Simulation summary

ilmenite-type zinc metagermanate, +3% equibiaxial strain in (11-20), other strain components zero | rigid-ion Morse (force field) | strain energy: 21.08 meV/atom | mean in-plane normal stress in the tension-positive convention: 10.39 GPa
Y2ScInN4 (P4/mmm), -1% biaxial strain in the (001) plane | BEEF-vdW | strain energy: 3.008 meV/atom | mean in-plane normal stress in the tension-positive convention: -3.457 GPa
Zn2Ga2O5 (R3m), -1.5% (10-10) biaxial strain | MACE-MPA-0 (machine-learned potential) | strain energy: 3.172 meV/atom | mean in-plane normal stress in the tension-positive convention: -2.982 GPa
TiSiC2 (P-4m2), +2% uniaxial strain along [001] | r²SCAN | strain energy: 3.447 meV/atom | uniaxial stress (tension positive): 4.869 GPa
MgCd2S2Se (I-4m2), +1.6% (001) biaxial strain | r²SCAN | strain energy: 1.702 meV/atom | mean in-plane normal stress in the tension-positive convention: 0.695 GPa
SrCaY2Au4Zn4 (C2/m), +1.2% biaxial strain in the (001) plane | MACE-MPA-0 (machine-learned potential) | strain energy: 1.596 meV/atom | mean in-plane normal stress in the tension-positive convention: 0.928 GPa
BiSb3O8 (C2), +3% biaxial strain in the (001) plane, other dimensions held | r²SCAN | strain energy: 19.87 meV/atom | mean in-plane normal stress in the tension-positive convention: 7.582 GPa
HfSnO4 (C2/c), -0.75% (100) biaxial strain | r²SCAN | strain energy: 1.736 meV/atom | mean in-plane normal stress in the tension-positive convention: -3.321 GPa
ZnWO4 (P2/c), +2% uniaxial strain along [010] | r²SCAN | strain energy: 1.880 meV/atom | uniaxial stress (tension positive): 2.677 GPa
Ag4AuSn (C2), -3.6% uniaxial deformation along [001] | PET-MAD-S 1.6 (machine-learned potential) | strain energy: 6.413 meV/atom | uniaxial stress (tension positive): -2.925 GPa
delafossite copper indium oxide, +2.4% [0001]/[1-100] shear strain | SevenNet-0 (machine-learned potential) | strain energy: 0.286 meV/atom | shearing stress (τ): 0.264 GPa
Sc3In2GaN6 (P3m1), +2.25% [1-100]/[0001] shear strain | PBEsol | strain energy: 1.111 meV/atom | shearing stress (τ): 1.121 GPa